DFT results

Q: What does DFT (LDA) give for Cd9Zn2HgS12 (space group Cm) (remark: doubtful: it includes the strain energy of another functional's geometry)?
A: The Cd₃ZnS₄–Cd₃HgS₄ mixing energy (Cm endmembers as reference) is -3.873 meV/atom.